rigid-ion Morse (force field) gives a Sn2ZnO5(001) slab (Cmcm) (5.1 Å film) a surface energy of 2.02 J/m^2.